Calculated properties

Calculations on Nb<sub>3</sub>Au<sub>5</sub> (No. 123) with DFT (r2SCAN) yield an average volume per atom of 17.7 Å³/atom.
Calculations on Mg<sub>2</sub>Hg<sub>3</sub>Zn<sub>2</sub>Te<sub>7</sub> (No. 160) with mBEEF yield a calculated VBM–CBM gap of 0.36 eV.
Calculations on MgMnCoPt (P42/mmc) with hybrid DFT (HSE06) yield a net magnetic moment μ of 1.40 μB per atom.
Calculations on RbLi2BrCl2 (No. 71) with N12-SX yield a conduction-band effective mass of 0.41 m_e.
With vdW-DF-cx, we obtain for La<sub>2</sub>TiZnAs<sub>2</sub>O<sub>2</sub> (No. 115) a near-Fermi-level density of states (DOS, window half-width ≈ 0.2 eV) of 0.532 states/eV per atom.
With GFN1-xTB (tight binding), we obtain for 36H-SiC (No. 156) a conduction-band effective mass of 0.75 m_e. When SiC (phase not stated) is measured, the electron mass is 0.6 m_e.
Calculations on ordered CuSn<sub>0.5</sub>Si<sub>0.5</sub>H<sub>6</sub> (No. 2) with SevenNet-0 (machine-learned potential) yield an average volume per atom of 8.6 Å³/atom.
Calculations on C<sub>2</sub>H<sub>2</sub>Cl<sub>4</sub> (No. 14) (at 0.5 gigapascals) with SevenNet-l3i5+D3(BJ) (machine-learned potential) (remark: without LO-TO splitting) yield a highest optical phonon frequency at Γ of 3124 1/cm.
Calculations on Rh<sub>2</sub>Pt<sub>5</sub> (No. 12) (uniaxial [100] strain of -1%) with DFT-PBEsol yield an average volume per atom of 14.5 Å³/atom.
Calculations on Ir<sub>3</sub>Co (No. 139) with PBEsol+SOC yield a net magnetic moment μ of 0.25 μB per atom.
Calculations on LaYbH<sub>2</sub>O<sub>4</sub> (No. 6) (ε<sub>biax</sub> = -2.4% in the (100) plane) with DFT-PBEsol (remark: 4f levels left out) yield a median optical transition energy of 9.607 eV, an elastic strain energy of 8.312 meV per atom and a mean biaxial stress (tension positive) of -4.749 GPa.
Calculations on C<sub>18</sub>H<sub>19</sub>Cl<sub>2</sub>FeN<sub>6</sub>O<sub>3</sub>S<sub>2</sub> (No. 9) with hybrid DFT (HSE06) (remark: doubtful: it includes the strain energy of another functional's geometry) yield an E<sub>form</sub> of -0.18 eV/atom.